DFT results

We ran DD-PBE0 on a water molecule taken up intact or as two OH groups by a loosely packed amorphous InGaZnO₄ network of density 4.75 g/cm³ (remark: a learned potential made the glass; not checked against measurements, and a related check on crystals missed) and found that its standard deviation over sites beside voids of the energy as two hydroxyls less that as the whole molecule is 0.30 eV.